Computed values

crystal, case, theory, remark, "binding energy of H relative to interstitial H at 2.1 Å into the amorphous Al2O3, positive for bound, EF at the a-Al2O3 midgap [eV]"
oxygen vacancy with incorporated hydrogen near the interface between amorphous Al2O3 and the amorphous SiO2 beneath it, at a depth of 5.2 Å in amorphous Al2O3 from interface 1, r²SCAN, "one site in one model; includes a wider rearrangement of the stack; a lower structure may be missing; the passivant doesn't stay bonded at the defect; binding against interstitial H probably comes from the glass's unlike sites, not an attraction; its depth differs with its charge; not checked against measurements", 1.35